Calculated properties

transition-state theory on rev-vdW-DF2//r2SCAN+rVV10 run on clean (0001) facet of Ru, reaction [C5H6O2]H* + Hf(MeCp)2Me(OMe) → [C5H6O2]Hf(MeCp)2(OMe)* + CH4 (Hf(MeCp)2Me(OMe) = methoxo(methyl)bis(methylcyclopentadienyl)hafnium) at a full inhibitor layer of acetylacetone (enol) (bound by Hacac → C5H7O2* + ½ H2; 2.5 per nm²), less one molecule per cell,, 10 Pa gas pressure, 1.57 nm² cell (remark: not checked against measurements; with estimated vibrations) finished: log10 of the net rate per site in s⁻¹, ignoring competing reactions (150 °C) = -8.7, log10 of the net rate per site in s⁻¹, ignoring competing reactions (250 °C) = -7.9, log10 of the net rate per site in s⁻¹, ignoring competing reactions (350 °C) = -7.4
transition-state theory on HSE06-D3(BJ)//r2SCAN+rVV10 run on amorphous SiO2 with 4.1 OH per nm², reaction [C4H6O2]H* + RuO4 → [C4H6O2]ORuO2(OH)* at a full inhibitor layer of butanoic acid (bound by nPrCOOH + OH* → C4H7O2* + H2O; 3.4 per nm²), 1.45 nm² cell, gas at 10 Pa (remark: not checked against measurements; its electronic state is in doubt; one patch of a glass that a learned potential made; the slab has a lower form; with estimated vibrations) finished: log10 of the net rate per site in s⁻¹, ignoring competing reactions (150 °C) = -4.8, log10 of the net rate per site in s⁻¹, ignoring competing reactions (250 °C) = -3.7, log10 of the net rate per site in s⁻¹, ignoring competing reactions (350 °C) = -2.9
transition-state theory on r2SCAN+rVV10 run on amorphous Si3N4 with 4.3 NH2 and 4.3 NH per nm², reaction [C6H5S]* + HfCl4 → Cl* + [C6H5S]HfCl3 at a full inhibitor layer of benzenethiol (bound by PhSH + NH2* → C6H5S* + NH3; 3.4 per nm²), 1.16 nm² cell, gas at 10 Pa (remark: not checked against measurements; its edge-sharing tetrahedra may be unusually reactive; one patch of a glass that a learned potential made; the slab has a lower form; with estimated vibrations) finished: log10 of the net rate per site in s⁻¹, ignoring competing reactions (150 °C) = -21.4, log10 of the net rate per site in s⁻¹, ignoring competing reactions (250 °C) = -17.7, log10 of the net rate per site in s⁻¹, ignoring competing reactions (350 °C) = -15.1
transition-state theory on optB88-vdW//r2SCAN+rVV10 run on pristine TiN(100), reaction Ru(EtCp)(dmpd) → Ru(dmpd)* + EtCp* (Ru(EtCp)(dmpd) = (2,4-dimethylpentadienyl)(ethylcyclopentadienyl)ruthenium) at a full inhibitor layer of aniline (bound by aniline → C6H6N* + ½ H2; 4.5 per nm²), 10 Pa gas pressure, 1.78 nm² cell (remark: not checked against measurements; a structure isn't fully relaxed; a surface atom is drawn up, over an unknown barrier; from a constrained structure, not a true saddle; its electronic state is in doubt; the final products' energy is unknown; with estimated vibrations) finished: log10 of the net rate per site in s⁻¹, ignoring competing reactions (150 °C) = -59.3, log10 of the net rate per site in s⁻¹, ignoring competing reactions (250 °C) = -48.2, log10 of the net rate per site in s⁻¹, ignoring competing reactions (350 °C) = -40.6
transition-state theory on optB88-vdW//r2SCAN+rVV10 run on bare W(110), reaction HfI4 → HfI3* + I* at a full inhibitor layer of pyridine (bound by pyridine → C5H4N* + ½ H2; 4.7 per nm²), less one molecule per cell,, 1.48 nm² cell, gas at 10 Pa (remark: not checked against measurements; from a constrained structure, not a true saddle; the inhibitors move aside, over an unknown barrier; the rate leaves out the wait in a deeper state, so may be far too fast; the top may be a constrained point on the way into the layer; with estimated vibrations) finished: log10 of the net rate per site in s⁻¹, ignoring competing reactions (150 °C) = 4.0, log10 of the net rate per site in s⁻¹, ignoring competing reactions (250 °C) = 3.3, log10 of the net rate per site in s⁻¹, ignoring competing reactions (350 °C) = 0.7
transition-state theory on rev-vdW-DF2//r2SCAN+rVV10 run on amorphous HfO2 with 6.7 OH per 100 Å² of surface, reaction O-H* + HfCp2Me2 → O-Hf(C5H5)2Me* + CH4 (HfCp2Me2 = bis(cyclopentadienyl)dimethylhafnium) at a full inhibitor layer of acetic acid (bound by AcOH + OH* → C2H3O2* + H2O; 6.7 per nm²), less one molecule per cell,, 10 Pa gas pressure, 1.19 nm² cell (remark: not checked against measurements; a surface atom is drawn up, over an unknown barrier; an unconfirmed saddle; one patch of a glass that a learned potential made; with estimated vibrations) finished: log10 of the net rate per site in s⁻¹, ignoring competing reactions (150 °C) = -12.1, log10 of the net rate per site in s⁻¹, ignoring competing reactions (250 °C) = -10.2, log10 of the net rate per site in s⁻¹, ignoring competing reactions (350 °C) = -9.0
transition-state theory on optB88-vdW//r2SCAN+rVV10 run on amorphous Al2O3 with 7.2 OH per 100 Å² of surface, reaction [C6H5S]* + Mo(CO)6 → [C6H5S]Mo(CO)5* + CO at a full inhibitor layer of benzenethiol (bound by PhSH + OH* → C6H5S* + H2O; 2.7 per nm²), less one molecule per cell,, 10 Pa gas pressure, 1.11 nm² cell (remark: not checked against measurements; one patch of a glass that a learned potential made; the slab has a lower form; with estimated vibrations) finished: log10 of the net rate per site in s⁻¹, ignoring competing reactions (150 °C) = -3.2, log10 of the net rate per site in s⁻¹, ignoring competing reactions (250 °C) = -2.7, log10 of the net rate per site in s⁻¹, ignoring competing reactions (350 °C) = -2.4
transition-state theory on rev-vdW-DF2//r2SCAN+rVV10 run on amorphous TiO2 with 4.1 OH per nm², reaction O-H* + HfCl4 → O-HfCl3* + HCl at a full inhibitor layer of bis(dimethylamino)dimethylsilane (bound by SiMe2(NMe2)2 + H* → SiC4H12N* + C2H7N; 2.0 per nm²), 1.46 nm² cell, gas at 10 Pa (remark: not checked against measurements; from a constrained structure, not a true saddle; one patch of a glass that a learned potential made; the products lie above the transition state; the separated products may be too high; with estimated vibrations) finished: log10 of the net rate per site in s⁻¹, ignoring competing reactions (150 °C) = 3.4, log10 of the net rate per site in s⁻¹, ignoring competing reactions (250 °C) = 3.0, log10 of the net rate per site in s⁻¹, ignoring competing reactions (350 °C) = 2.6
transition-state theory on optB88-vdW//r2SCAN+rVV10 run on clean (111) facet of Cu, reaction Hf(NMe2)4 → Hf(NMe2)3* + NMe2* (Hf(NMe2)4 = tetrakis(dimethylamido)hafnium) at a full inhibitor layer of hexafluoroacetylacetone (enol) (bound by Hhfac → C5HO2F6* + ½ H2; 2.7 per nm²), 10 Pa gas pressure, 1.48 nm² cell (remark: not checked against measurements; from a constrained structure, not a true saddle; the inhibitors move aside, over an unknown barrier; the product can fall back, so it assumes a further step that takes 1 s; with estimated vibrations) finished: log10 of the net rate per site in s⁻¹, ignoring competing reactions (150 °C) = -29.4, log10 of the net rate per site in s⁻¹, ignoring competing reactions (250 °C) = -27.3, log10 of the net rate per site in s⁻¹, ignoring competing reactions (350 °C) = -25.9